[r2SCAN + SOC] K2CuAs (Cmcm), n-type carriers: Seebeck coefficient α for a doping density of 1e+18/cm³ at room temperature = -406 uV/K, Seebeck coefficient α for a doping density of 1e+19/cm³ at room temperature = -216 uV/K, Seebeck coefficient α for a doping density of 1e+20/cm³ at room temperature = -73 uV/K, Seebeck coefficient α for a doping density of 1e+21/cm³ at room temperature = -35 uV/K
[r2SCAN + SOC] CaAgSb (Pnma), positive charge carriers (holes) (remark: The undoped crystal's own electrons and holes change the coefficient by 10 μV/K or more up to 10¹⁸ per cm³ at 300 K, up to 10¹⁹ at 600 K and up to 10¹⁹ at 900 K, and the second set's often at heavier doping and lower temperature too. Those values hang on the gap, and on giving electrons and holes the same relaxation time. r2SCAN usually makes a gap too narrow. HSE06 gives these bands a gap of 0.33 eV): Seebeck coefficient α for a doping density of 1e+18/cm³ at room temperature = 164 uV/K, Seebeck coefficient α for a doping density of 1e+19/cm³ at room temperature = 114 uV/K, Seebeck coefficient α for a doping density of 1e+20/cm³ at room temperature = 35 uV/K
[HSE06 + SOC] Sr2SiS4 (P2_1/m), positive charge carriers (holes): Seebeck coefficient α for a doping density of 1e+18/cm³ at room temperature = 590 uV/K, Seebeck coefficient α for a doping density of 1e+19/cm³ at room temperature = 393 uV/K, Seebeck coefficient α for a doping density of 1e+20/cm³ at room temperature = 205 uV/K, Seebeck coefficient α for a doping density of 1e+21/cm³ at room temperature = 52 uV/K
[HSE06 + SOC] Al2CO (R-3m), electrons: Seebeck coefficient α for a doping density of 1e+18/cm³ at room temperature = -347 uV/K, Seebeck coefficient α for a doping density of 1e+19/cm³ at room temperature = -163 uV/K, Seebeck coefficient α for a doping density of 1e+20/cm³ at room temperature = -45 uV/K
[r2SCAN + SOC] AgAlP2Se6 (C2), electrons: Seebeck coefficient α for a doping density of 1e+18/cm³ at room temperature = -338 uV/K, Seebeck coefficient α for a doping density of 1e+19/cm³ at room temperature = -156 uV/K, Seebeck coefficient α for a doping density of 1e+20/cm³ at room temperature = -58 uV/K, Seebeck coefficient α for a doping density of 1e+21/cm³ at room temperature = -64 uV/K
[HSE06 + SOC] Sn2TeS6 (P-31m), positive charge carriers (holes): Seebeck coefficient α for a doping density of 1e+18/cm³ at room temperature = 536 uV/K, Seebeck coefficient α for a doping density of 1e+19/cm³ at room temperature = 338 uV/K, Seebeck coefficient α for a doping density of 1e+20/cm³ at room temperature = 151 uV/K, Seebeck coefficient α for a doping density of 1e+21/cm³ at room temperature = 44 uV/K
[HSE06 + SOC] Na2ThF6 (P321), electrons: Seebeck coefficient α for a doping density of 1e+18/cm³ at room temperature = -529 uV/K, Seebeck coefficient α for a doping density of 1e+19/cm³ at room temperature = -333 uV/K, Seebeck coefficient α for a doping density of 1e+20/cm³ at room temperature = -156 uV/K, Seebeck coefficient α for a doping density of 1e+21/cm³ at room temperature = -48 uV/K
[HSE06 + SOC] BaV2O6 (P-31m), electrons: Seebeck coefficient α for a doping density of 1e+18/cm³ at room temperature = -687 uV/K, Seebeck coefficient α for a doping density of 1e+19/cm³ at room temperature = -488 uV/K, Seebeck coefficient α for a doping density of 1e+20/cm³ at room temperature = -290 uV/K, Seebeck coefficient α for a doping density of 1e+21/cm³ at room temperature = -97 uV/K
[r2SCAN + SOC] SrZnCl4 (I41/a), holes: Seebeck coefficient α for a doping density of 1e+18/cm³ at room temperature = 698 uV/K, Seebeck coefficient α for a doping density of 1e+19/cm³ at room temperature = 500 uV/K, Seebeck coefficient α for a doping density of 1e+20/cm³ at room temperature = 308 uV/K, Seebeck coefficient α for a doping density of 1e+21/cm³ at room temperature = 137 uV/K
[HSE06 + SOC] 2H-silver indium oxide (P6_3/mmc), positive charge carriers (holes): Seebeck coefficient α for a doping density of 1e+18/cm³ at room temperature = 781 uV/K, Seebeck coefficient α for a doping density of 1e+19/cm³ at room temperature = 582 uV/K, Seebeck coefficient α for a doping density of 1e+20/cm³ at room temperature = 384 uV/K, Seebeck coefficient α for a doping density of 1e+21/cm³ at room temperature = 183 uV/K
[HSE06 + SOC] SrAuScSe3 (P21/m), electrons: Seebeck coefficient α for a doping density of 1e+18/cm³ at room temperature = -402 uV/K, Seebeck coefficient α for a doping density of 1e+19/cm³ at room temperature = -222 uV/K, Seebeck coefficient α for a doping density of 1e+20/cm³ at room temperature = -85 uV/K
[HSE06 + SOC] Sn5O2(PO4)2 (P-1), n-type carriers: Seebeck coefficient α for a doping density of 1e+18/cm³ at room temperature = -502 uV/K, Seebeck coefficient α for a doping density of 1e+19/cm³ at room temperature = -304 uV/K, Seebeck coefficient α for a doping density of 1e+20/cm³ at room temperature = -112 uV/K, Seebeck coefficient α for a doping density of 1e+21/cm³ at room temperature = -23 uV/K